crystal  symmetry  case  theory  remark  site spin magnetisation (Voronoi-cell integration) [electrons]
Si2N2O  Cmc21  vacancy of O next to interstitial H, charge -2, spin 1/2, about C1 symmetry, nucleus: Si with 1 O at 1.64 Å and 3 N at 1.70 to 1.74 Å, 4.66 Å from the atom with the most spin  r2SCAN on HSE06 geometries  -  0.014
beta-Si3N4  P63/m  Cr on Si's site, charge -1, spin 3/2, about Cs symmetry, nucleus: Si with 4 N at 1.68 to 1.76 Å, 3.0 Å from the atom with the most spin, mean of 2 alike  DD-PBE0 on HSE06 geometries  -  0.007
m-hafnium oxide  -  carbon at an interstitial site (Cᵢ), charge +1, spin 1/2, about C1 symmetry, nucleus: Hf with 7 O at 2.05 to 2.34 Å and 1 C at 2.32 Å, 2.32 Å from the atom with the most spin  PBEsol on HSE06 geometries  -  -0.003
quartz (silica)  P3₂21  missing silicon atom (VSi), charge -3, spin 1/2, about C1 symmetry, nucleus: Si with 4 O at 1.61 to 1.64 Å, 1.61 Å from the atom with the most spin  PBEsol on HSE06 geometries  HSE06, which gave the structure, may spread the hole too far  0.005
bixbyite indium oxide  Ia-3  missing indium atom (VIn), charge 0, spin 1/2, on the In site with 6 O at a mean 2.19 Å, about C2 symmetry, nucleus: In with 5 O at 2.05 to 2.21 Å, 3.16 Å from the atom with the most spin, mean of 2 alike  r2SCAN on HSE06 geometries  -  0.000
4H-silicon carbide  -  complex formed by a nitrogen-for-carbon substitution and a missing silicon atom (NC–VSi), 4H polytype, charge 0, spin 3/2, on the hexagonal site of C and the quasi-cubic site of Si, about Cs symmetry, nucleus: Si with 4 C at 1.84 to 1.89 Å, 1.84 Å from the atom with the most spin, mean of 2 alike  PBEsol on HSE06 geometries  a state with opposed spins is lower; not HSE06's ground state  0.014
c-silicon  -  complex formed by a boron substitutional and iron at an interstitial site (B_Si–Feᵢ), charge 0, spin 3/2, about C3v symmetry, nucleus: Si with 4 Si at 2.35 to 2.36 Å, 4.54 Å from the atom with the most spin, mean of 3 alike  DD-PBE0 on HSE06 geometries  -  0.005
hexagonal lanthanum oxide  -  native oxygen interstitial (Oᵢ), charge +1, spin 1/2, about Ci symmetry, nucleus: La with 7 O at 2.37 to 2.75 Å, 4.11 Å from the atom with the most spin, mean of 2 alike  HSE  this charge is never the stable one  0.000
HfZrO₄ (HZO)  Pc  silicon-for-hafnium substitution (SiHf), polar orthorhombic phase, Hf and Zr in alternate (001) planes, charge -1, spin 1/2, about C1 symmetry, nucleus: Hf with 7 O at 2.11 to 2.26 Å, 3.28 Å from the atom with the most spin  DD-PBE0 on HSE06 geometries  -  0.007
wurtzite zinc oxide  -  complex formed by a magnesium-for-zinc substitution and a missing zinc atom (MgZn–VZn), charge -1, spin 1/2, about Cs symmetry, nucleus: Zn with 4 O at 1.96 to 1.99 Å, 4.81 Å from the atom with the most spin, mean of 2 alike  r2SCAN on HSE06 geometries  -  0.003
monoclinic zirconia  -  fluorine-for-oxygen substitution (FO), charge 0, spin 1/2, on the O site with 3 Zr at a mean 2.09 Å, about C1 symmetry, nucleus: Zr with 7 O at 2.06 to 2.25 Å, 3.41 Å from the atom with the most spin  PBEsol on HSE06 geometries  -  0.041
zinc-blende SiGe  F-43m  vacancy of Si, an ordered alloy, charge -2, spin 1, about C3v symmetry, nucleus: Si with 4 Ge at 2.40 to 2.44 Å, 4.45 Å from the atom with the most spin, mean of 3 alike  PBEsol on HSE06 geometries  the ground state is unsure  0.016